Calculated properties

1. thermal ALD recipe for Ir on Ir(111) (Ir(Me-amd)(CO)2 pulse, purge, CH3CH2OH pulse, purge), doses: 10 Pa for 2 s then 100 Pa for 10 s, with 5 s purges, Me-amd: N,N'-dimethylacetamidinate: a mean-field microkinetic model on optB88-vdW//rev-vdW-DF2 (worse than guessing on published processes) (remark: this model missed its lab check; the model has no sink for the precursor's carbon, so any that stays limits growth; unlimited, CVD-like growth from an endless supply of gas, with solid C favoured) net Ir gain per ALD cycle at a substrate temperature of 300 °C 24 atoms/nm², net Ir gain per ALD cycle at a substrate temperature of 400 °C 400 atoms/nm²
2. thermal ALD of IrSi on Si-terminated IrSi(011) (axes b < a < c) from Ir(EtCp)(cod), then SiHCl3, then H2, doses: 10 Pa for 2 s then 100 Pa for 10 s then 100 Pa for 10 s, with 5 s purges, cod: 1,5-cyclooctadiene: a mean-field microkinetic model on rev-vdW-DF2 (worse than guessing on published processes) (remark: this model missed its lab check; growth from the precursor alone may be false; the model has no sink for the precursor's carbon, so any that stays limits growth; some by-products' volatility is assumed; no growth of IrSi; that may be false, as this functional puts deposition too far uphill) net Ir gain per ALD cycle at a substrate temperature of 100 °C 0.00 atoms/nm², net Si gain per ALD cycle at a substrate temperature of 100 °C 0.00 atoms/nm²